CsNa2TaS4 [I-42m], (100) surface, 14.4 Å film
functional: DFT-HSE06
surface energy γ: 0.20 J m⁻²